Calculated properties

* zincite (ZnO), S–vacancy defect pair (S_O–V_Zn), Cs geometry, charge q = -2: PBEsol at r2SCAN's lattice mean separation of the defect's sulfur atom from 3 neighbouring zinc atoms 2.242 Å